Relaxed structures from a DFT study of PtAl2 (Fm-3m); fluorite-type structure, in biaxial tension in (110)

They can include metastable forms, forms that only their symmetry keeps from distorting, and reference structures, such as a clean host or a free molecule. Many lattices were held, and may come from another functional.

The crystal (PtAl2), relaxed in r2SCAN with its biaxial tensile strain held at 0.8% and its other strains free:
{"group": "Immm", "cell": {"a": 4.134, "b": 4.205, "c": 5.946}, "sites": [["Al", "4j", 0, 0.5, 0.2475], ["Pt", "2a", 0, 0, 0]]}

The crystal (PtAl2), relaxed in r2SCAN with its biaxial tensile strain held at 2% and its other strains free:
{"group": "Immm", "cell": {"a": 4.071, "b": 4.255, "c": 6.017}, "sites": [["Al", "4j", 0, 0.5, 0.243], ["Pt", "2a", 0, 0, 0]]}

The crystal (PtAl2), relaxed in r2SCAN with its biaxial tensile strain held at 4% and its other strains free:
{"group": "Immm", "cell": {"a": 3.946, "b": 4.338, "c": 6.135}, "sites": [["Al", "4j", 0, 0.5, 0.2347], ["Pt", "2a", 0, 0, 0]]}

The crystal (PtAl2), relaxed in r2SCAN with its biaxial tensile strain held at 6% and its other strains free:
{"group": "Immm", "cell": {"a": 3.765, "b": 4.421, "c": 6.253}, "sites": [["Al", "4j", 0, 0.5, 0.224], ["Pt", "2a", 0, 0, 0]]}

The crystal (PtAl2), relaxed in r2SCAN with its biaxial tensile strain held at 3% and its other strains free:
{"group": "Immm", "cell": {"a": 4.008, "b": 4.296, "c": 6.076}, "sites": [["Al", "4j", 0, 0.5, 0.2388], ["Pt", "2a", 0, 0, 0]]}

The crystal (PtAl2), relaxed in r2SCAN with its biaxial tensile strain held at 4.5% and its other strains free:
{"group": "Immm", "cell": {"a": 3.909, "b": 4.359, "c": 6.164}, "sites": [["Al", "4j", 0, 0.5, 0.2324], ["Pt", "2a", 0, 0, 0]]}

The crystal (PtAl2), relaxed in r2SCAN with its biaxial tensile strain held at 5.5% and its other strains free:
{"group": "Immm", "cell": {"a": 3.823, "b": 4.401, "c": 6.223}, "sites": [["Al", "4j", 0, 0.5, 0.2273], ["Pt", "2a", 0, 0, 0]]}

The crystal (PtAl2), relaxed in r2SCAN with its biaxial tensile strain held at 5% and its other strains free:
{"group": "Immm", "cell": {"a": 3.867, "b": 4.38, "c": 6.194}, "sites": [["Al", "4j", 0, 0.5, 0.2299], ["Pt", "2a", 0, 0, 0]]}

The crystal (PtAl2), relaxed in PBEsol with its biaxial tensile strain held at 0.8% and its other strains free:
{"group": "Immm", "cell": {"a": 4.132, "b": 4.203, "c": 5.943}, "sites": [["Al", "4j", 0, 0.5, 0.2474], ["Pt", "2a", 0, 0, 0]]}

The crystal (PtAl2), relaxed in PBEsol with its biaxial tensile strain held at 2% and its other strains free:
{"group": "Immm", "cell": {"a": 4.066, "b": 4.253, "c": 6.014}, "sites": [["Al", "4j", 0, 0.5, 0.2429], ["Pt", "2a", 0, 0, 0]]}

The crystal (PtAl2), relaxed in PBEsol with its biaxial tensile strain held at 4% and its other strains free:
{"group": "Immm", "cell": {"a": 3.937, "b": 4.336, "c": 6.132}, "sites": [["Al", "4j", 0, 0.5, 0.2344], ["Pt", "2a", 0, 0, 0]]}

The crystal (PtAl2), relaxed in PBEsol with its biaxial tensile strain held at 6% and its other strains free:
{"group": "Immm", "cell": {"a": 3.747, "b": 4.419, "c": 6.25}, "sites": [["Al", "4j", 0, 0.5, 0.2233], ["Pt", "2a", 0, 0, 0]]}

The crystal (PtAl2), relaxed in PBEsol with its biaxial tensile strain held at 3% and its other strains free:
{"group": "Immm", "cell": {"a": 4.003, "b": 4.294, "c": 6.073}, "sites": [["Al", "4j", 0, 0.5, 0.2386], ["Pt", "2a", 0, 0, 0]]}

The crystal (PtAl2), relaxed in PBEsol with its biaxial tensile strain held at 5% and its other strains free:
{"group": "Immm", "cell": {"a": 3.854, "b": 4.378, "c": 6.191}, "sites": [["Al", "4j", 0, 0.5, 0.2293], ["Pt", "2a", 0, 0, 0]]}

The crystal (PtAl2), relaxed in PBEsol with its biaxial tensile strain held at 4.5% and its other strains free:
{"group": "Immm", "cell": {"a": 3.898, "b": 4.357, "c": 6.161}, "sites": [["Al", "4j", 0, 0.5, 0.232], ["Pt", "2a", 0, 0, 0]]}

The crystal (PtAl2), relaxed in RPBE with its biaxial tensile strain held at 0.8% and its other strains free:
{"group": "Immm", "cell": {"a": 4.189, "b": 4.26, "c": 6.025}, "sites": [["Al", "4j", 0, 0.5, 0.2474], ["Pt", "2a", 0, 0, 0]]}

The crystal (PtAl2), relaxed in RPBE with its biaxial tensile strain held at 2% and its other strains free:
{"group": "Immm", "cell": {"a": 4.123, "b": 4.311, "c": 6.097}, "sites": [["Al", "4j", 0, 0.5, 0.2428], ["Pt", "2a", 0, 0, 0]]}

The crystal (PtAl2), relaxed in RPBE with its biaxial tensile strain held at 4% and its other strains free:
{"group": "Immm", "cell": {"a": 3.997, "b": 4.395, "c": 6.216}, "sites": [["Al", "4j", 0, 0.5, 0.2344], ["Pt", "2a", 0, 0, 0]]}

The crystal (PtAl2), relaxed in RPBE with its biaxial tensile strain held at 6% and its other strains free:
{"group": "Immm", "cell": {"a": 3.817, "b": 4.48, "c": 6.336}, "sites": [["Al", "4j", 0, 0.5, 0.2239], ["Pt", "2a", 0, 0, 0]]}

The crystal (PtAl2), relaxed in RPBE with its biaxial tensile strain held at 3% and its other strains free:
{"group": "Immm", "cell": {"a": 4.061, "b": 4.353, "c": 6.156}, "sites": [["Al", "4j", 0, 0.5, 0.2386], ["Pt", "2a", 0, 0, 0]]}

The crystal (PtAl2), relaxed in RPBE with its biaxial tensile strain held at 4.89% and its other strains free:
{"group": "Immm", "cell": {"a": 3.926, "b": 4.433, "c": 6.269}, "sites": [["Al", "4j", 0, 0.5, 0.2301], ["Pt", "2a", 0, 0, 0]]}

The crystal (PtAl2), relaxed in RPBE with its biaxial tensile strain held at 5.72% and its other strains free:
{"group": "Immm", "cell": {"a": 3.848, "b": 4.468, "c": 6.319}, "sites": [["Al", "4j", 0, 0.5, 0.2257], ["Pt", "2a", 0, 0, 0]]}

The crystal (PtAl2), relaxed in RPBE with its biaxial tensile strain held at 5.17% and its other strains free:
{"group": "Immm", "cell": {"a": 3.901, "b": 4.445, "c": 6.286}, "sites": [["Al", "4j", 0, 0.5, 0.2286], ["Pt", "2a", 0, 0, 0]]}

The crystal (PtAl2), relaxed in RPBE with its biaxial tensile strain held at 5.44% and its other strains free:
{"group": "Immm", "cell": {"a": 3.876, "b": 4.456, "c": 6.302}, "sites": [["Al", "4j", 0, 0.5, 0.2272], ["Pt", "2a", 0, 0, 0]]}
